Crystal & Case & Method & Remark & Result \\
\hline
bare TiN(100) slab & reaction MoCl5 → MoCl4* + Cl* at a full inhibitor layer of benzoic acid (bound by PhCOOH → C7H5O2* + ½ H2; 5.6 per nm²), surface cell area 1.78 nm², p = 10 Pa & transition-state theory on rev-vdW-DF2//r²SCAN+rVV10 & not checked against measurements; a surface atom is drawn up, over an unknown barrier; each molecule is taken to wait as the bound ion; from a constrained structure, not a true saddle; the adsorbed precursor is ionized, so this holds only at about one per cell; with estimated vibrations & Arrhenius activation energy of the reaction from the adsorbed state at 400 °C 6.33 eV; decadic logarithm of the rate coefficient in s⁻¹ for reaction out of the adsorbed state at 400 °C -36.6 \\
bare (0001) face of ruthenium & bis(cyclopentadienyl)cobalt adsorbed on a full inhibitor layer of (dimethylamino)trimethylsilane (bound by SiMe3(NMe2) → SiC5H14N* + ½ H2; 1.9 per nm²), less one molecule per cell,, A = 1.57 nm² per cell & optB88-vdW//r²SCAN+rVV10 & not checked against measurements & energy of molecular adsorption, with negative values meaning bound -1.36 eV \\
bare Cu(110) & HfCl4 adsorbed on a full inhibitor layer of aniline (bound by aniline → C6H6N* + ½ H2; 3.7 per nm²), 1.08 nm² cell, gas at 10 Pa & transition-state theory on r²SCAN+rVV10 & not checked against measurements; with estimated vibrations & log10 θ_mol,eq (fractional, non-reactive) at 250 °C -7.1 \\
amorphous HfO2 with 6.7×10¹⁴ OH/cm² & octylphosphonic acid adsorbed, A = 2.39 nm² per cell & r²SCAN+rVV10 & one patch of a glass that a learned potential made & change in the surface-normal dipole moment per cell on adsorption, positive if its positive end is on the vacuum side 0.01 e Å; zero-point vibrational energy correction to E_ads 0.05 eV; harmonic-limit adsorption entropy at 250 °C, 1 bar -272 J/(mol K) \\
bare (110) face of tungsten & reaction C4H9S* + NH3 → BuSH + NH2* at a full inhibitor layer of butanethiol (bound by BuSH → C4H9S* + ½ H2; 6.1 per nm²), A = 1.48 nm² per cell & r²SCAN+rVV10 & this method missed its lab check on layers' densities and losses; includes a rearrangement of the surface & barrier height measured from the adsorbed state 1.34 eV \\
amorphous Si3N4 with 4.3 NH2 and 4.3 NH per nm², carrying the product of N-H* + CoCp2 → N-Co(C5H5)* + CpH & reaction Co(C5H5)* + H2 → CoH(C5H5)* + H* (with that H on an atom that held the fragment), surface cell area 1.16 nm², p = 10 Pa & transition-state theory on HSE06-D3(BJ)//r²SCAN+rVV10 & not checked against measurements; a bond of the adsorbed molecule is much longer than in the gas; includes a rearrangement of the surface; its edge-sharing tetrahedra may be unusually reactive; one patch of a glass that a learned potential made; the precursor's own reaction is doubtful; the product can fall back, so it assumes a further step that takes 1 s; the reference surface relaxed to a lower form; the slab has a lower form & log10(r_net / s⁻¹) per site at 150 °C, competing reactions neglected -3.9; log10(r_net / s⁻¹) per site at 250 °C, competing reactions neglected -5.2; log10(r_net / s⁻¹) per site at 350 °C, competing reactions neglected -6.1; log10(r_net / s⁻¹) per site at 450 °C, competing reactions neglected -6.7 \\
amorphous SiO2 with 4.1 OH per nm² & reaction Mo(MeCp)(CO)2(NO) → Mo(MeCp)(CO)(NO)* + CO (Mo(MeCp)(CO)2(NO) = dicarbonyl(methylcyclopentadienyl)(nitrosyl)molybdenum) at a full inhibitor layer of (dimethylamino)trimethylsilane (bound by SiMe3(NMe2) + H* → SiC3H9* + C2H7N; 2.8 per nm²), less one molecule per cell,, 1.45 nm² cell & HSE06-D3(BJ)//r²SCAN+rVV10 & not checked against measurements; an unconfirmed saddle; one patch of a glass that a learned potential made; the slab has a lower form & ΔE_TS (vs. separated reactants) 1.08 eV; barrier height measured from the adsorbed state 1.88 eV; transition-state energy difference between the inhibited and uninhibited surfaces (inhibited − uninhibited, each at its best site) 0.29 eV \\
OH-terminated a-MoO3 (4.1 OH/nm²) as a model for molybdenum native oxide & bis(ethylcyclopentadienyl)ruthenium adsorbed on a full inhibitor layer of butylphosphonic acid (bound by BuPO3H2 + OH* → PC4H10O3* + H2O; 3.4 per nm²), surface cell area 1.46 nm², p = 10 Pa & transition-state theory on rev-vdW-DF2//r²SCAN+rVV10 & not checked against measurements; one patch of a glass that a learned potential made; with estimated vibrations & log10 θ_mol,eq (fractional, non-reactive) at 250 °C -9.4 \\